First-principles data

PBEsol+DMFT run on MgTi4InN2 (11-20) surface (No. 187), 6.1-Å-thick slab finished: largest lasting moment of a d shell in the paramagnet = 0.281 μB, largest instantaneous moment of a d shell = 1.594 μB, mass enhancement of the quasiparticles = 1.233
LDA run on InP, (100) surface slab, thickness ~14 Å, Sb replacing the outermost P atoms finished: ionization potential = 4.3 eV
PBEsol run on Y3NiIn3Sn2 (10-10) surface (No. 189), 19.5-Å-thick slab finished: work function = 3.5 eV
r2SCAN run on GeS (No. 38) finished: density of states within about 0.4 eV of the Fermi level = 0.064 states/eV per atom
LAK run on PtCo3Ge4 (Pm) finished: computed band gap = 0.0 eV
PBEsol run on InAl3BAs5 (11-20) surface (No. 160), 3.9-Å-thick slab finished: electron affinity = 3.9 eV
PBEsol run on Cd3ZnSe3Te (No. 6), gold incorporated on the zinc sublattice, 1/4 substitution finished: substitution energy = 1.9 eV
PBEsol run on V4CP2N (No. 164) finished: density of states within about 0.4 eV of the Fermi level = 0.611 states/eV per atom
HSE06 run on Nb2WMo3 (No. 65) finished: computed band gap = 0.0 eV
LC-ωPBE run on Cu2ZnSiS4 (No. 31) finished: computed widest gap near the Fermi level = 7.796 eV, computed gap between filled and empty levels = 7.796 eV [experimental value: band gap = 3.04 eV (orthorhombic, wurtzite-derived)]
mBEEF run on TaCo (P63/mmc) finished: density of states within about 0.4 eV of the Fermi level = 1.099 states/eV per atom
HSE06 run on YSc4AlN6 (No. 12), neutral aluminum antisite on the scandium site (site 2 of 2), calculated in a cell of 36 atoms (remark: doubtful: the cells may differ in a second way, such as a distortion that only some of them made, so their differences needn't come from the stated change) finished: computed widest gap near the Fermi level = 1.451 eV, computed gap between filled and empty levels = 1.451 eV